Q: What does r2SCAN with half a core hole give for an O atom (neighbours Ga at 1.87 Å (which has 4 O), Zn at 2.03 Å (4 O), In at 2.26 Å (6 O), In at 2.61 Å (6 O)) in amorphous In-Ga-Zn oxide (In:Ga:Zn = 2:2:1) (defect-free, quenched sample 8, 1 eV broadening, energy scale calibrated to ZnO's measured peak) (remark: not checked against measurements; a learned potential made the glass)?
A: The oxygen K-edge photoabsorption cross section at peak 1 of 2 is 1.08 Mb and the O K-edge absorption cross section at the 2nd of 2 peaks is 1.14 Mb.

Task: estimate the r2SCAN with a full core hole result for an O atom (neighbours Ga at 1.86 Å (which has 4 O), Ga at 1.93 Å (5 O), In at 2.06 Å (5 O); 3.76 Å from the defect) at an O vacancy (charge 0; the missing O was bonded to 3 Ga; nearest metals Ga at 1.5 Å, Ga at 1.6 Å, Ga at 2.3 Å, In at 3.5 Å and Ga at 3.7 Å) in a-InGaO (In:Ga = 1:5) (1 eV broadening, energy scale calibrated to ZnO's measured peak) (remark: not checked against measurements; a learned potential made the glass).
Answer: oxygen K-edge photoabsorption cross section at peak 1 of 2 1.28 Mb and O K-edge absorption cross section at the 2nd of 2 peaks 0.53 Mb